Computed values

| compound | space group | theory | quantum efficiency under 193 nm illumination [%] |
|---|---|---|---|
| Ba2Si3O8 | P21/c | a photodiode's simulation (drift-diffusion, with HSE06's gap and AMSET on r²SCAN's bands) | 52 |